Within RPBE//rev-vdW-DF2, the reaction Al(CH3CH(CH2)CH3)2(dmap)* → Al(CH3CH(CH2)CH3)2* + dmap* on Al/Cu-terminated η2-CuAl(001) (axes b < c < a) (dmap: 1-dimethylamino-2-propoxide) (remark: the barrier may be far too high, as the path may not begin at the reactant's lowest pose) is found to have an activation barrier from the adsorbed reactant of 1.30 eV and an energy of the transition state relative to the gas-phase reactant of 1.20 eV.
Within RPBE, Zn substituting for Ni at the (011) twin boundary in MnP-type NiSi (one solute atom per 0.66 nm²) (remark: not checked against measurements) is found to have a Rice-Wang change in the work of separation per solute atom (negative if embrittling) (solute at its most stable site on either fracture surface) of -0.69 eV.
An O atom (bonded to 2 Ga and 1 Zn; 2.37 Å from the defect) at an O vacancy holding two H (charge +2; as one H on metal and a hydroxyl; the missing O was bonded to 2 In and 1 Ga; nearest metals In at 2.0 Å, In at 2.1 Å, Ga at 2.8 Å, Ga at 3.0 Å and Ga at 3.4 Å) in a-InGaZnO (In:Ga:Zn = 3:2:1) was studied in r2SCAN (remark: such values missed their lab check; a learned potential made the glass), where its quadrupole coupling C_Q of ¹⁷O equals 5.72 MHz and its field-gradient asymmetry η equals 0.21.
An O atom (neighbours In at 2.05 Å (which has 5 O), In at 2.06 Å (5 O), In at 2.16 Å (6 O); 2.6 Å from the defect) at an O vacancy (charge +2; the missing O was bonded to 4 In; nearest metals In at 2.3 Å, In at 2.4 Å, In at 2.5 Å, In at 2.8 Å and In at 3.0 Å) in non-crystalline In-Ga oxide of metal composition In:Ga = 2:1 (broadening of 1 eV, energy axis shifted so the ZnO peak matches experiment) was studied in r²SCAN with half a core hole (remark: such values missed their lab check; a learned potential made the glass), where its onset of the O K-edge absorption (where the cross-section reaches 0.25 Mb) equals 531.01 eV, its centroid of the O K-edge absorption (over 528 to 548 eV) equals 538.46 eV, its peak energy of the O K-edge absorption (1st of 5 peaks) equals 532.4 eV, its peak energy of the O K-edge absorption (2nd of 5 peaks) equals 533.7 eV, its peak energy of the O K-edge absorption (3rd of 5 peaks) equals 537.3 eV and its peak energy of the O K-edge absorption (4th of 5 peaks) equals 540.7 eV.
Within RPBE on r²SCAN geometries, Ta substituted at the Ru position in non-crystalline Ru₃₇Ta₃₇N₂₆ (sample mean, one value per site) (remark: not checked against measurements; a learned potential made the glass; only 1 site gave a value; sites were chosen for an easy hop of the host's atom) is found to have a binding energy to a neighbouring Ru vacancy (positive if they attract) of 0.10 eV.
Within ωB97X-D3(BJ), the TS of the protolysis AlH(CH₃)₂(g) + H₂(g) → AlH₂(CH₃)(g) + CH₄(g) (singlet pathway) is found to have a Al-C distance (breaking bond) of 2.13 Å, a Al-C Mayer bond order (breaking bond) of 0.65, a H-H distance (breaking bond) of 1.06 Å, a H-H Mayer bond order (breaking bond) of 0.39, a Al-H distance (forming bond) of 1.75 Å and a Al-H Mayer bond order (forming bond) of 0.47.
An unsupported nanowire of diameter 1.28 nm with its axis along [110], made of tetragonal Al₃Hf (I4/mmm) (Al3Ti-type (D022), 42 atoms per axial period, composition Al₃₁Hf₁₁, 300 K, transport along the wire) was studied in r2SCAN (remark: not checked against measurements), where its ballistic conductance (Fermi level shifted by -0.2 eV) equals 5.67 G₀, its ballistic conductance (Fermi level shifted by -0.1 eV) equals 5.20 G₀, its ballistic conductance (Fermi level shifted by +0.1 eV) equals 6.08 G₀ and its ballistic conductance (Fermi level shifted by +0.2 eV) equals 6.89 G₀.
platinum at the coincidence-lattice interface of ruthenium (0001) with the titanium-terminated (111) face of TiN (Γ = 1/1.01 atoms/nm², 16:13 interface supercell, twisted by 13.9°, TiN lattice strained 0.3% and 0.3%) was studied in r2SCAN (remark: not checked against measurements; an idealized interface, with no sites tried inside the TiN), where its segregation energy from a substitutional site in bulk Ru (negative if bound) (most stable site) equals -0.69 eV.
Within r²SCAN ΔSCF on r²SCAN+rVV10 geometries, a surface Ga atom (bonded to 3 N, and to F of the adsorbate; 0.1 Å below the adsorbate-free surface's top heavy atom; one of 2 alike) beside the adsorbed product of the step WF6 → WF5* + F* on clean (10-10)-oriented GaN surface (surface coverage 1.01 nm⁻²) (remark: its lab check passed, but had no case like this; its calibration, in a metal, may not carry over; the product may have lower forms) is found to have a core-level Ga 2p3/2 binding energy (from the vacuum level of the adsorbate-free surface, calibrated to one measured line) of 1122.07 eV.
Within RPBE on r²SCAN geometries, gold incorporated on the scandium sublattice (AuSc) in cubic ScAl (Pm-3m) (remark: not checked against measurements) is found to have a solution energy (against bulk Au and bulk Sc) of 0.24 eV.
Within harmonic transition-state theory on r²SCAN+rVV10//rev-vdW-DF2, the dissociation of Mo(cyclo[CCHCHCHCHCH])(C₆H₆)* into Mo(C₆H₆)* and cyclo[CCHCHCHCHCH]* on the Si-terminated Mo₅Si₃(110) surface (remark: the same calculation in rev-vdW-DF2 missed its lab check on barriers) is found to have a log10 of the forward rate constant in s⁻¹ (200 °C) of 4.6, a log10 of the forward rate constant in s⁻¹ (300 °C) of 6.0, a log10 of the forward rate constant in s⁻¹ (400 °C) of 7.0 and a log10 of the backward rate constant in s⁻¹ (300 °C, per site at unit coverages) of 0.0.
La substituted at the Ta position in non-crystalline Ta₅₀N₃₂O₁₈ (sample mean, one value per site) was studied in PBEsol on r²SCAN geometries (remark: not checked against measurements; a learned potential made the glass), where its substitution energy (against bulk La and bulk Ta) equals 1.12 eV.
tellurium-doped Si₃Ge (P-4m2) containing 3.8×10²⁰ cm⁻³ of substitutional Te_Si (1.04% of that sublattice) (long-range-ordered alloy, q = 0 dopant with periodic images, nearest neighbors 2 Si and 2 Ge, r2SCAN lattice of the undoped host, site point group mm2, no SOC) was studied in TASK on r²SCAN geometries (remark: not checked against measurements; another form is close in energy, and other methods may prefer it; the sampled k-points may miss some valleys), where its Fermi level above the conduction band edge (undoped host with as many electrons in jellium) equals 0.463 eV.
Within r2SCAN, the 12 O atoms (those within 4 Å of the defect) at an O vacancy (charge +2; the missing O was bonded to 4 Zn; nearest metals Zn at 1.6 Å, Zn at 1.9 Å, Zn at 2.2 Å, Zn at 2.5 Å and Zn at 3.1 Å) in non-crystalline Ga-Zn oxide of metal composition Ga:Zn = 1:5 (remark: not checked against measurements; a learned potential made the glass; includes a lasting rearrangement of the glass; without the cell's charged background, about 0.2 eV higher per unit of positive charge) is found to have a mean initial-state O 1s binding-energy shift (relative to the same atoms without the defect) of -0.09 eV.
The reaction O-Zr(C5H5)(NMe2)2* + H2O → O-Zr(C5H5)(NMe2)(OH)* + HNMe2 (co-reactant's ligand exchange; following O-H* + ZrCp(NMe2)3 → O-Zr(C5H5)(NMe2)2* + HNMe2; the grafted Zr is bonded to one O of the surface; one surface proton has also moved) on a-Ta₂O₅ with 4.7 OH/nm² (surface supercell of 1.27 nm²) was studied in rev-vdW-DF2//r²SCAN+rVV10 (remark: not checked against measurements; one patch of a glass that a learned potential made; the starting surface has a lower form), where its adsorption energy before reaction (negative if bound) equals -0.86 eV and its reaction energy (from the separated reactants to the separated products, at the best site found) equals -0.49 eV.
the gas-phase dissociative electron attachment e⁻ + 1,2,4,5-C6H2F4 → C6H2F3 (SMILES Fc1[c]cc(F)c(F)c1) + F⁻ (parent molecule: 1,2,4,5-tetrafluorobenzene) was studied in CCSD(T)//ωB97X-D3(BJ) (remark: not checked against measurements), where its thermochemical threshold energy at 0 K equals 1.96 eV.